formula, symmetry, system, method, theoretical band gap [eV], experiment
Zr3TaTe8, R-3m, "two-dimensional structure, 2-layer-thick film", HSE06+D3(BJ), 0.00, -
Ti3Zn2Ga(110) slab, P4/mmm, t_film = 5.9 Å, PBEsol, 0.00, -
Si2Te3, P-31m, "two-dimensional structure, 3-layer-thick film", rVV10, 0.00, bulk Si2Te3 (P-31c): band gap 2.2 eV
HfTi2GeO8(010) slab, Immm, t_film = 9.7 Å, HSE06, 3.10, -